{"formula": "CaPdP", "sg": "P63/mmc, no. 194", "case": "-2% biaxial strain in the (10-10) plane", "xc": "r²SCAN", "mean atomic volume [A^3/atom]": 19.5}